DFT results

r2SCAN meta-GGA run on Zr2Cu2Al (Cmmm, No. 65) finished: rigidity modulus = 48.4 GPa, elastic modulus = 128 GPa, Poisson's ratio ν = 0.32, D_calc = 6.63 g cm⁻³, bulk modulus under hydrostatic loading = 116 GPa, elastic anisotropy index Aᵁ = 1.3
r2SCAN+rVV10 run on C7H7LiO4 (P21/c) finished: bulk modulus B_0 = 16 GPa
r2SCAN+rVV10 shifted to the HSE06 gap run on ordered W0.25Mo0.75TeSe (P3m1, No. 156) finished: calculated absorption onset energy minus bandgap = 0.81 eV, photon energy hν at the 10 per micron onset of direct absorption = 1.62 eV, 589 nm absorption coefficient due to k-conserving transitions = 23 per μm, ideal PCE at 0.5 μm absorber thickness (direct transitions only) = 10.5 %
r2SCAN+rVV10 run on CsYbAlSe3 (Cmcm, No. 63) finished: L* value = 45, a* coordinate in CIELAB color space = 1, CIELAB yellow-blue coordinate b* = -1, C* (CIELAB color) = 2